amorphous SiO2 with 4.1 OH per nm², dichlorobis(cyclopentadienyl)hafnium adsorbed on a full inhibitor layer of acetic acid (bound by AcOH + OH* → C2H3O2* + H2O; 3.4 per nm²), 1.45 nm² cell
functional: transition-state theory on optB88-vdW//r2SCAN+rVV10
remark: not checked against measurements; one patch of a glass that a learned potential made; the slab has a lower form; with estimated vibrations
Arrhenius activation energy of molecular desorption (250 °C): 1.05 eV
log10 of the rate constant of molecular desorption in s⁻¹ (150 °C): 5.1
log10 of the rate constant of molecular desorption in s⁻¹ (250 °C): 7.5
log10 of the rate constant of molecular desorption in s⁻¹ (350 °C): 9.1